Computed values

melt-quenched amorphous InGaZnO4 (quench rate 3 K/ps), Ga atom (bonded to 4 O; 2.38 Å from the defect) at interstitial H (charge -1; as H on metal; nearest metals Zn at 1.7 Å, In at 2.0 Å, Ga at 2.4 Å, Zn at 3.0 Å and Ga at 3.1 Å) by r²SCAN (remark: not checked against measurements; a learned potential made the glass; usually not the lowest form at this charge; without the cell's charged background, about 0.2 eV higher per unit of positive charge; with the core hole its sign may differ) -> ΔE_B(Ga 1s, initial state) with respect to the pristine-film Ga average -0.16 eV, initial-state chemical shift of the Ga 1s XPS binding energy from the same atom's defect-free value -0.31 eV